Calculated properties

Q: What does mBEEF give for MoPdTe4 (space group P21/c)?
A: The formation energy is -0.21 eV atom⁻¹.

Task: estimate the r²SCAN+D3(BJ) result for NaAg2PCl6 (space group R3) (remark: doubtful).
Answer: density 2.845 g/cm³, a-axis lattice constant 7.108 Å and unit-cell parameter c 19.30 Å